Eu2Fe4P3As [Amm2] by PBE+U -> net magnetic moment 1.4 μB per atom
MoFeBa2Se6 [I4/m] by GGA-PBEsol (remark: doubtful) -> net magnetic moment 0.2 μB per atom